At the DD-PBE0 on HSE06 geometries level, the complex formed by Zr-site Sc and Zr-site Al (Sc_Zr–Al_Zr) in monoclinic zirconium oxide (charge -1, spin 1/2, about C1 symmetry, nucleus: Zr with 7 O at 2.05 to 2.30 Å, 4.76 Å from the atom with the most spin) (remark: this charge is never the stable one) shows a CQ(⁹¹Zr) of -28.3 MHz and an atomic spin population (Voronoi partitioning) of 0.001 electrons.